According to r2SCAN + Boltzmann transport with a constant mean free path, CsCl-type YTl (space group Pm-3m) (r2SCAN structure) (remark: this method missed its lab check; the bands' parts of the mean Hall coefficient nearly cancel, so unequal scattering could change even its sign) has a 1/(e·abs(mean RH)) at 295 K of 2.87 ×10²² cm⁻³ and a μH(295 K) per nm of mean free path of 1.14 cm²/Vs.

According to B2GP-PLYP-D3(BJ)//ωB97X-D3(BJ), the gas-phase dissociative electron attachment e⁻ + Sn(acac) → Sn⁻ + acac (acac: acetylacetonato) (remark: not checked against measurements) has a thermochemical threshold at 0 K of 2.60 eV.

According to rev-vdW-DF2//r2SCAN+rVV10, a full inhibitor layer of ethanol (bound by EtOH + OH* → C2H5O* + H2O) on amorphous TiO2 with 4.1 OH per nm² (1.46 nm² cell, 4.1 molecules per nm²) (remark: r2SCAN+rVV10 missed its lab check on layers' densities and losses; one patch of a glass that a learned potential made; sensitive to the site) has an average reaction energy per molecule of -0.14 eV and a re-adsorption reaction energy of the least strongly bound molecule of 0.07 eV.

According to transition-state theory on HSE06-D3(BJ)//r2SCAN+rVV10, the reaction SiH2Cl2(g) → SiHCl2* + H* (dissociative adsorption) at the two atoms of the upper terrace's last dimer (bare Si and bare Si) on otherwise H-terminated Si(001)-(2×1) with rebonded SB steps (lateral cell area of 4.73 nm²) (remark: r2SCAN+rVV10 missed its lab check on barriers) has a common logarithm of the rate constant in s⁻¹ for the adsorbed reactant to cross the barrier at 800 °C of 10.6 and a common logarithm of the rate constant in s⁻¹ for the adsorbed reactant to cross the barrier at 1000 °C of 10.7.

According to ωB97M-V//r2SCAN+rVV10, the reaction HfCl4 → HfCl3* + Cl* (dissociative adsorption) on bare α-quartz SiO2(0001), closed by siloxane bridges (1.44 nm² cell) (remark: not checked against measurements) has an adsorption energy of the reactant before it reacts (negative values mean binding) of -0.44 eV and a reaction energy relative to the separated reactants, product at the best site found of 2.81 eV.

According to rev-vdW-DF2, the surface reaction cyclo[C(O)CH₂CHCHCHCHCH₂CH](ads) → cyclo[C(O)CH₂CHCHCHCHCHCH](ads) + H(ads) on Cu(111) has a C-H bond length in the transition state (breaking bond) of 1.62 Å, an absolute value of the transition-state imaginary frequency, frozen slab of 1123 cm⁻¹, a Q_ads^TS (Bader, net) of -0.80 e and a ZPE correction to the forward barrier of -0.19 eV.

At the r2SCAN+rVV10 level, a w-Al₀.₆₇Sc₀.₃₃N(0001) capacitor (Pt(110) electrodes, shorted, V = 0) (8 cation planes thick, ordered alloy with zigzag chains of the rarer cation, fcc Pt strained to fit the film, abrupt single-domain model, at the interface that the polarization points away from) (remark: not checked against measurements; the electrode is strained by up to 6.5%) shows a N_contacts/A for N(film)–Pt(electrode) of 9.6 per nm², a closest N(film)···Pt(electrode) contact of 2.02 Å, a mean interfacial bond length between film N and electrode Pt of 2.09 Å, a N_contacts/A for Al(film)–Pt(electrode) of 7.2 per nm², a closest Al(film)···Pt(electrode) contact of 2.69 Å and a mean interfacial bond length between film Al and electrode Pt of 2.88 Å.

According to optB88-vdW on rev-vdW-DF2 geometries, an ordered monolayer of the carboxylic acid C13H26O2 (R-COOH → RCOO* + ½ H2, R = dodecyl) on bare Ru(0001) (5.29 molecules per nm², 1 per cell) (remark: not checked against measurements) has an energy change per molecule on reaction of the gas with the uncoated surface (negative if energy is released) of -2.68 eV.

According to HSE06 at r2SCAN's lattice, a silicon-on-nitrogen antisite defect next to the nitrogen vacancy in beta-Si₃N₄ (space group P6₃/m) (C1 geometry, q = +2) has a bond length r(Si–N) in the defect centre of 1.921 Å.

At the DD-RSH-CAM level, phosphorus incorporated on the oxygen sublattice in bixbyite Y₂O₃ shows a dNN(P–O) at q = +5 of 1.57 Å, a P displacement from the ideal lattice site, charge state +5 of 2.36 Å, a dNN(P–O) at q = +1 of 1.73 Å, a P displacement from the ideal lattice site, charge state +1 of 1.48 Å, a dNN(P–Y) at q = -1 of 2.50 Å and a P displacement from the ideal lattice site, charge state -1 of 0.59 Å.

According to ωB97X-D3(BJ), the product complex of the vapor-phase ligand redistribution Ga(CH₃)₃ + AlI₃ → Ga(CH₃)₂I + Al(CH₃)I₂ (spin multiplicity 1) has an entropy minus the summed entropies of the isolated reactants, all at 1 bar and 298 K of -170.1 J/(mol K), a d(Ga–I) of the additional bond between the reactants of 2.70 Å, a Mayer bond order (MBO) of the additional Ga–I bond linking the reactants of 0.53 and a sum of Hirshfeld charges on the atoms of the first reactant of -0.05 e.

According to r2SCAN+rVV10//rev-vdW-DF2, AlHCp adsorbed on Al-terminated θ-CuAl2(001) (remark: the same calculation in rev-vdW-DF2 missed its lab check) has a formation energy referenced to solid Al and gas-phase CH₄ and H₂ of 5.80 eV.